Calculated properties

bare (0001) surface of α-Al2O3, ordered monolayer of the phosphonic acid C11H23O3P (R-PO(OH)2 → RPO3H* + H*, R = undec-10-enyl, H* on a surface anion), 5.11 × 10¹⁴ molecules/cm², 1 per cell; rev-vdW-DF2 (remark: this kind of calculation missed its lab check; such tilts were far too large; protons moved, so the layer isn't quite the equation's product; includes a rearrangement of the surface); cant angle of the chains from the surface normal 31 degrees
bare (001)-oriented monoclinic WO3 surface, ordered monolayer of the alcohol C8H18O (R-OH → RO* + H*, R = octyl, H* on a surface anion), 1.84 × 10¹⁴ molecules/cm², 1 per cell; rev-vdW-DF2 (remark: this kind of calculation missed its lab check; such tilts were far too large; protons moved, so the layer isn't quite the equation's product); cant angle of the chains from the surface normal 76 degrees
pristine (111) facet of Cu, ordered monolayer of the thiol C12H23F3S (R-SH → RS* + ½ H2, R = 12,12,12-trifluorododecyl), 3.04 × 10¹⁴ molecules/cm², 1 per cell; rev-vdW-DF2 (remark: this kind of calculation missed its lab check; without the metal adatoms that real thiolates bind; such tilts were far too large); cant angle of the chains from the surface normal 59 degrees
bare Co(0001), ordered monolayer of the phosphonic acid C6H7O3P (R-PO(OH)2 → RPO3* + H2, R = phenyl), 3.17 molecules per nm², 1 per cell; rev-vdW-DF2 (remark: this kind of calculation missed its lab check; such tilts were far too large); cant angle of the chains from the surface normal 11 degrees
pristine (111) facet of Pt, ordered monolayer of the thiol C11H24S (R-SH → RS* + ½ H2, R = undecyl), 3.75 × 10¹⁴ molecules/cm², 1 per cell; rev-vdW-DF2 (remark: this kind of calculation missed its lab check; such tilts were far too large); cant angle of the chains from the surface normal 48 degrees
bare Cu2O(111), ordered monolayer of the phosphonic acid C11H23O3P (R-PO(OH)2 → RPO3H* + H*, R = undec-10-enyl, H* on a surface anion), 3.23 molecules per nm², 1 per cell; rev-vdW-DF2 (remark: this kind of calculation missed its lab check; such tilts were far too large; a non-stoichiometric surface may be more stable; includes a rearrangement of the surface); cant angle of the chains from the surface normal 52 degrees
bare monoclinic HfO2(-111), ordered monolayer of the thiol C10H5F17S (R-SH → RS* + H*, R = 1H,1H,2H,2H-perfluorodecyl, H* on a surface anion), 2.29 molecules per nm², 1 per cell; rev-vdW-DF2 (remark: this kind of calculation missed its lab check; such tilts were far too large); cant angle of the chains from the surface normal 53 degrees
pristine (110) facet of W, ordered monolayer of the thiol C12H23F3S (R-SH → RS* + ½ H2, R = 12,12,12-trifluorododecyl), 3.54 × 10¹⁴ molecules/cm², 1 per cell; rev-vdW-DF2 (remark: this kind of calculation missed its lab check; such tilts were far too large); cant angle of the chains from the surface normal 50 degrees
bare Mo(110), ordered monolayer of the alkyne C20H38 (R-C≡CH → RCC* + ½ H2, R = octadecyl), 3.58 molecules per nm², 1 per cell; rev-vdW-DF2 (remark: this kind of calculation missed its lab check; such tilts were far too large); cant angle of the chains from the surface normal 50 degrees
α-quartz SiO2(0001) surface with a geminal silanol density of 9.7 nm⁻², ordered monolayer of the silanetriol C4H12O3Si (O-H* + R-Si(OH)3 → O-Si(OH)2R* + H2O, R = butyl), 4.87 × 10¹⁴ molecules/cm², 1 per cell; rev-vdW-DF2 (remark: this kind of calculation missed its lab check; such tilts were far too large; the silanes aren't cross-linked; includes a rearrangement of the surface); cant angle of the chains from the surface normal 13 degrees
bare rutile TiO2(110), ordered monolayer of the thiol C18H38S (R-SH → RS* + H*, R = octadecyl, H* on a surface anion), 2.61 × 10¹⁴ molecules/cm², 1 per cell; rev-vdW-DF2 (remark: this kind of calculation missed its lab check; sensitive to the slab's thickness; such tilts were far too large); cant angle of the chains from the surface normal 63 degrees
pristine (0001) facet of Ru, ordered monolayer of the alcohol C8H18O (R-OH → RO* + ½ H2, R = octyl), 3.97 × 10¹⁴ molecules/cm², 1 per cell; rev-vdW-DF2 (remark: this kind of calculation missed its lab check; such tilts were far too large); cant angle of the chains from the surface normal 45 degrees
pristine (111) facet of Rh, ordered monolayer of the thiol C12H26S (R-SH → RS* + ½ H2, R = dodecyl), 4.02 × 10¹⁴ molecules/cm², 1 per cell; rev-vdW-DF2 (remark: this kind of calculation missed its lab check; such tilts were far too large); cant angle of the chains from the surface normal 46 degrees
bare Ag(111), ordered monolayer of the phosphonic acid C10H6F17O3P (R-PO(OH)2 → RPO3H* + ½ H2, R = 1H,1H,2H,2H-perfluorodecyl), 2.32 molecules per nm², 1 per cell; rev-vdW-DF2 (remark: this kind of calculation missed its lab check; such tilts were far too large); cant angle of the chains from the surface normal 58 degrees
bare wurtzite ZnO(10-10), ordered monolayer of the phosphonic acid C7H9O3P (R-PO(OH)2 → RPO3H* + H*, R = benzyl, H* on a surface anion), 2.98 × 10¹⁴ molecules/cm², 1 per cell; rev-vdW-DF2 (remark: this kind of calculation missed its lab check; such tilts were far too large); cant angle of the chains from the surface normal 67 degrees
bare (-111)-oriented monoclinic ZrO2 surface, ordered monolayer of the phosphonic acid C8H19O3P (R-PO(OH)2 → RPO3H* + H*, R = octyl, H* on a surface anion), 2.25 × 10¹⁴ molecules/cm², 1 per cell; rev-vdW-DF2 (remark: this kind of calculation missed its lab check; such tilts were far too large; protons moved, so the layer isn't quite the equation's product); cant angle of the chains from the surface normal 67 degrees